Calculated properties

a Ge dangling bond (backed by three O) with added OH near the interface of nitrided GeO2 on Ge(001), 5.1 Å into the amorphous GeO2 from interface 1 by HSE06 hybrid DFT (remark: one site in one model; the defect moves or rebonds away from this site; the site was built around H, so may be tight; a lower structure may be missing; not checked against measurements) -> ΔE_pass vs. O2 and H2 molecules, Fermi level at the Ge midgap (exothermic < 0) -4.00 eV, energy change on passivation by H2O, giving off 1/2 H2, with the Fermi level at the centre of the germanium band gap (negative if energy is released) -1.39 eV